Calculated properties

Th3SiN [Cmcm]
functional: DFT (r2SCAN)
formation energy: -0.94 eV/atom

BaZnO2 [I-42d]
functional: DFT (r2SCAN)
formation energy: -2.17 eV/atom